Task: estimate the revPBE+D3(BJ) result for SnPb3O4 in #107 (remark: doubtful: it includes the strain energy of another functional's geometry).
Answer: mixing enthalpy with respect to P4/nmm PbO and P4/nmm SnO -10.10 meV/atom